First-principles data

| Crystal | Symmetry | System | Method | Remark | Result |
|---|---|---|---|---|---|
| YZn$_{3}$As$_{3}$ | P6$_{3}$/mmc | - | SevenNet-0 (machine-learned potential) | - | elastic constant C44 19.35 GPa; Poisson's ratio (Hill average) 0.327; longitudinal speed of sound in a polycrystal 4.125 km/s; transverse speed of sound in a polycrystal 2.091 km/s; elastic Debye temperature 249.2 K |
| CaTiF$_{6}$ (calcium hexafluorotitanate) | Fm$\bar{3}$m | +2% uniaxial strain along [110] | r2SCAN | - | static dielectric constant 5.9 |
| 2H-VSe2 | P63/mmc | - | r²SCAN+rVV10 | - | net magnetic moment 0.33 μB per atom |
| Mg2TiO4 | C2/m | on the lattice of Mg2ZrO4 | PBEsol+U | - | theoretical band gap 2.92 eV |
| Rb$_{2}$ZrBr$_{5}$I | I4mm | - | DD-RSH-CAM | - | theoretical smallest direct gap 4.887 eV |
| Ag$_{4}$Cu | I4/mmm | - | r²SCAN+SOC | - | density of states within about 0.2 eV of the Fermi level 0.263 states/eV per atom |
| W4Si3Ge5 | Imm2 | - | HSE06 | - | density of states within about 0.4 eV of the Fermi level 0.108 states/eV per atom; energy of mixing from WSi2 and WGe2 in the I4/mmm structure 22.18 meV/atom |
| MgTiFe4 | F-43m | - | r2SCAN | doubtful | lattice constant a 6.888 Å; density 6.006 g/cm³; mean distance to the nearest neighbour 2.571 Å |